Calculated properties

(111) surface of silicon with every outermost atom terminated by a single hydrogen atom, etch step (*Si)SiHCl2 → *SiCl + SiHCl(g) (SiHCl leaving), 1.15 nm² surface cell by HSE06-D3(BJ)//r2SCAN+rVV10 (remark: its k-points omit Γ, so the gap may be too wide) => calculated gap of the thin slab with its surface states (before the step) 1.85 eV, highest occupied level of the slab (before the step, relative to vacuum) -5.60 eV, lowest unoccupied level of the slab (before the step, relative to vacuum) -3.74 eV, calculated gap of the thin slab with its surface states (after the step, with any gaseous product gone) 1.85 eV, highest occupied level of the slab (after the step, with any gaseous product gone, relative to vacuum) -5.50 eV, lowest unoccupied level of the slab (after the step, with any gaseous product gone, relative to vacuum) -3.65 eV
amorphous SiO$_{2}$ surface bearing 4.1 OH groups per nm², reaction O-H* + O-Mg(C5H5)* → (O)2Mg* + CpH (later ligand exchange; following O-H* + MgCp2 → O-Mg(C5H5)* + CpH; the grafted Mg is bonded to one O and one OH of the surface), 1.45 nm² surface cell by r2SCAN+rVV10 (remark: one patch of a glass that a learned potential made) => H-C distance at the transition state (a bond that the reaction forms) 1.35 Å, O-H distance at the transition state (a bond that the reaction breaks) 1.32 Å, Mg-C distance at the transition state (a bond that the reaction breaks, shortest of 5) 2.37 Å, Mg-C distance at the transition state (a bond that the reaction breaks, longest of 5) 2.76 Å, lower bound on the transition state's imaginary frequency 997 cm-1
a-TiO$_{2}$ with an OH site density of 4.1 sites/nm², reaction O-H* + MoOCl4 → O-MoOCl3* + HCl, 1.46 nm² slab cell, gas phase at 10 Pa by transition-state theory on optB88-vdW//r2SCAN+rVV10 (remark: not checked against measurements; one patch of a glass that a learned potential made; with estimated vibrations) => Arrhenius activation energy of desorption of the gaseous product (250 °C) 0.42 eV, log10 of the rate constant of desorption of the gaseous product in s⁻¹ (250 °C) 11.9
an isolated pair of neutral S and K atoms, lowest electronic state found, classical scattering by the repulsive part of the potential, by centre-of-mass energy by scalar-relativistic Hartree-Fock (remark: not checked against measurements) => momentum-transfer cross section (at 100 eV) 3.49 Å², momentum-transfer cross section (at 300 eV) 1.99 Å², momentum-transfer cross section (at 1000 eV) 0.855 Å², momentum-transfer cross section (at 3000 eV) 0.368 Å²
hexagonal close-packed Os, r2SCAN-relaxed structure by HSE06 => product ρλ of resistivity and mean free path (constant mean free path, along a) 6.78 ×10⁻¹⁶ Ω m², product ρλ of resistivity and mean free path (constant mean free path, along c) 4.38 ×10⁻¹⁶ Ω m², product ρλ of resistivity and mean free path (constant mean free path, from the conductivity's mean over directions) 5.73 ×10⁻¹⁶ Ω m²
clean Mo(110) surface, surface Mo atom (bonded to 10 Mo, and to O of the adsorbate; level with the adsorbate-free surface's top heavy atom; one of 3 alike) beside intact adsorbed OH, areal coverage of 0.89 per square nanometer by r2SCAN+rVV10 => shortest bond length Mo-Mo 2.65 Å, longest bond length Mo-Mo 3.15 Å, bond length Mo-O (to the adsorbate) 2.22 Å
gas-phase dissociation HfF2(NMe2)2⁻ → HfF2(NMe2) + NMe2⁻ by ωB97M-V//ωB97X-D3(BJ) (remark: not checked against measurements; the ion is at best metastable; a dipole-bound anion wouldn't show in this basis) => dissociation energy at 0 K 3.40 eV
polar orthorhombic (Pca21) ZrO$_{2}$ with La on 6.25% of the cation sites and Ta on 6.25% of the cation sites, cell relaxed to zero stress, single Zr$_{28}$La$_{2}$Ta$_{2}$O$_{64}$ SQS, lowest-energy polarization inversion path found with no imposed uniformity, 32 f.u. by r2SCAN+rVV10 => volume per cation site (at the transition state) 34.61 Å³, calculated band gap (at the transition state) 4.26 eV
a-InGaZnO$_{4}$ at a low density of 5.24 g/cm³, O atom (neighbours Zn at 1.87 Å (which has 3 O), Zn at 1.98 Å (4 O), Zn at 2.08 Å (4 O), In at 2.20 Å (3 O); 2.55 Å from the defect) at an O vacancy (charge 0; the missing O was bonded to 3 In and 1 Zn; nearest metals In at 1.5 Å, In at 2.0 Å, Zn at 2.8 Å, In at 2.8 Å and In at 3.3 Å) by r2SCAN ΔSCF (remark: not checked against measurements; a learned potential made the glass) => core-level O 1s binding-energy shift (relative to its element's mean in the defect-free film) 0.05 eV
the reaction TiI4* + Si* → TiI3* + SiI* on Si/Ti-terminated C54-TiSi2(131) (axes a < b < c) by r2SCAN+rVV10//rev-vdW-DF2 (remark: this method puts whole depositions too far uphill; the surface itself rearranges) => reaction energy (each species adsorbed separately) 0.53 eV
HfCl(NH$_{3}$)⁺ + Cl + 2e⁻ channel in electron ionization of gaseous HfCl$_{2}$(NH$_{3}$) by B2GP-PLYP-D3(BJ)//ωB97X-D3(BJ) (remark: not checked against measurements) => thermochemical threshold energy at 0 K 10.77 eV
CCHCH$_{2}$CHC* dissociation to CCHCHCHC* + H* at the (111) surface of iridium by rev-vdW-DF2 (remark: not checked against measurements) => reaction energy (each species adsorbed separately) 0.12 eV
($\bar{1}$11)-oriented monoclinic HfO$_{2}$ after surface hydroxylation (2.3 × 10¹⁴ terminal and 2.3 × 10¹⁴ bridging OH groups/cm²), surface Hf atom (bonded to 7 O; 1.6 Å below the adsorbate-free surface's top heavy atom) beside intact adsorbed aniline, areal coverage of 0.76 per square nanometer by r2SCAN+rVV10 => shortest bond length Hf-O 2.09 Å, longest bond length Hf-O 2.31 Å
diffusion of the Al vacancy in bulk Al3Sc by GGA-PBEsol (remark: the same calculation in r2SCAN missed its lab check) => migration barrier 0.99 eV
NbPdSi [Pnma], r2SCAN structure, axes b < a < c by HSE06 => ballistic conductance per area (across the (001) plane) 0.404 ×10¹⁵ S/m², ballistic conductance per area (across the (100) plane) 0.412 ×10¹⁵ S/m², ballistic conductance per area (across the (010) plane) 0.374 ×10¹⁵ S/m², ballistic conductance per area (across the (110) plane) 0.372 ×10¹⁵ S/m², ballistic conductance per area (across the (101) plane) 0.412 ×10¹⁵ S/m², ballistic conductance per area (across the (011) plane) 0.373 ×10¹⁵ S/m²
a-Al$_{2}$O$_{3}$ with an OH site density of 7.2 sites/nm², reaction O-H* + Mo(MeCp)(CO)2(NO) → O-Mo(CO)2(NO)* + MeCpH (Mo(MeCp)(CO)2(NO) = dicarbonyl(methylcyclopentadienyl)(nitrosyl)molybdenum) at a full inhibitor layer of aniline (bound by aniline + OH* → C6H6N* + H2O; 4.5 per nm²), less one molecule per cell,, 1.11 nm² supercell by ωB97M-V//r2SCAN+rVV10 (remark: not checked against measurements; from a constrained structure, not a true saddle; one patch of a glass that a learned potential made; the slab has a lower form) => transition-state energy (relative to the separated reactants) 4.04 eV, activation barrier (from the adsorbed state) 4.76 eV, shift of the transition-state energy by the inhibitor (inhibited less uninhibited surface, each at its best site) 3.42 eV